* paraelectric antimony sulfoiodide (Pnma), Sn_Sb: the study of a defect (r²SCAN+rVV10, against HSE06's band edges, with one trapped carrier's self-interaction removed) dopant formation energy ΔE_f at E_F = E_VBM + E_g/2 0.33 eV
* Sr12Ga8Al6O32Te (I-4), Na_Sr: the study of a defect (r²SCAN, against HSE06's band edges, with one trapped carrier's self-interaction removed) dopant formation energy ΔE_f at E_F = E_VBM + E_g/2 0.41 eV
* Rb8Zn11GeS16 (C2), Li on Zn's site: the study of a defect (r²SCAN, against HSE06's band edges, with one trapped carrier's self-interaction removed) dopant formation energy ΔE_f at E_F = E_VBM + E_g/2 -0.21 eV
* RbGeOF (Pna2_1), Ga_Ge: the study of a defect (r²SCAN+rVV10, against HSE06's band edges) dopant formation energy ΔE_f at E_F = E_VBM + E_g/2 1.87 eV
* Ca12Ga8Al3Si12AsN36 (P1), B_Si: the study of a defect (r²SCAN, against HSE06's band edges) dopant formation energy ΔE_f at E_F = E_VBM + E_g/2 0.37 eV
* Bi7As9O24 (P1), Ge_As: the study of a defect (r²SCAN+rVV10, against HSE06's band edges, with one trapped carrier's self-interaction removed) dopant formation energy ΔE_f at E_F = E_VBM + E_g/2 1.58 eV
* Rb3TlCu2Nb2O2Te6 (P-1), Sb_Te: the study of a defect (r²SCAN, against HSE06's band edges, with one trapped carrier's self-interaction removed) dopant formation energy ΔE_f at E_F = E_VBM + E_g/2 1.42 eV
* K2CuNbOTe3 (P2_1/c), Sb_Te: the study of a defect (r²SCAN, against HSE06's band edges, with one trapped carrier's self-interaction removed) dopant formation energy ΔE_f at E_F = E_VBM + E_g/2 1.30 eV